DFT results

DFT-PBEsol run on Nb₅Ta₂TiC₄ (P3m1, trigonal), tungsten dopant on a titanium site, sublattice concentration 1/4 finished: density of states within about 0.4 eV of the Fermi level = 0.508 states/eV per atom
PBEsol+DMFT run on RhNb (P4/mmm, tetragonal), tungsten dopant on a niobium site, 12.5% W doping finished: largest lasting moment of a d shell in the paramagnet = 0.120 μB, largest instantaneous moment of a d shell = 1.727 μB
DFT-PBEsol run on Al₂Zr₅Sb (Fmmm, orthorhombic) finished: density of states within about 0.4 eV of the Fermi level = 1.101 states/eV per atom
DFT-HSE06 run on ordered MoS₀.₂₅Se₁.₂₅Te₀.₅ (P1, triclinic), neutral selenium vacancy (site 3 of 5), 24-atom cell, μi = μi(pure element) (remark: doubtful: it includes the strain energy of another functional's geometry) finished: defect formation energy = 3.33 eV
DFT-PBEsol run on Al₂VHf₃C₂ (P3m1, trigonal), neutral aluminum vacancy (next to 6 Al and 6 Hf), 32-atom cell, μi = μi(pure element) finished: defect formation energy = 3.01 eV
DFT-r2SCAN run on MoHfN₂ (P6̄m2, hexagonal), neutral molybdenum-on-nitrogen antisite defect (next to 2 Hf and 3 Mo), supercell of 32 atoms finished: density of states within about 0.4 eV of the Fermi level = 0.399 states/eV per atom
r2SCAN+D3(BJ)-ATM run on HfP2S6 (Fdd2), Sn substituting for P, 1 in 8 finished: substitution energy = 1.75 eV
DFT-PBEsol run on Ni₂LiSi (Fm3̄m, cubic), antimony dopant on a silicon site, sublattice concentration 1/8 finished: density of states within about 0.4 eV of the Fermi level = 0.551 states/eV per atom
PET-OMat-S (machine-learned potential) run on CuUAs₂ (100) surface (P4/nmm, tetragonal), 7.8 Å thick finished: surface energy = 1.08 J/m2
DFT-HSE06 run on hexagonal close-packed elemental barium (0001) surface, 7.1 Å thick finished: density of states within about 0.2 eV of the Fermi level = 1.798 states/eV per atom
DFT-HSE06 run on NbTi₂C₂N (110) surface (I4mm, tetragonal), 13.0 Å thick finished: density of states within about 0.2 eV of the Fermi level = 0.282 states/eV per atom
DFT-r2SCAN run on Sc₆P₃Sb₂Bi (C2/m, monoclinic) finished: volume = 22.2 Å³/atom
mBEEF run on hexagonal dilithium peroxide (P6₃/mmc, hexagonal), arsenic dopant on an oxygen site, 2.78% As doping finished: net spin moment of the cell = 1 μB, largest spin moment on one atom = 0.337 μB
DFT-PBEsol run on ordered Cs₀.₇₅Rb₀.₂₅BrF (Amm2, orthorhombic) finished: shear modulus (Hill average) = 7.74 GPa, Young's modulus (Hill average) = 20.56 GPa, highest zone-centre vibration of the computed cell = 286.2 cm⁻¹, energy of mixing from RbBrF and CsBrF in the I4/mmm structure = 4.258 meV/atom, Poisson's ratio (Hill average) = 0.328, longitudinal speed of sound in a polycrystal = 2.689 km/s
DFT (LDA) run on Fe₂CaSi₂ (I4/mmm, tetragonal) finished: density of states within about 0.2 eV of the Fermi level = 0.920 states/eV per atom, spin polarisation near the Fermi level = -54.71 %, largest spin moment on one atom = 1.424 μB
PBEsol+DMFT run on Ti₅Se₄ (I4/m, tetragonal) finished: largest lasting moment of a d shell in the paramagnet = 0.224 μB, largest instantaneous moment of a d shell = 1.650 μB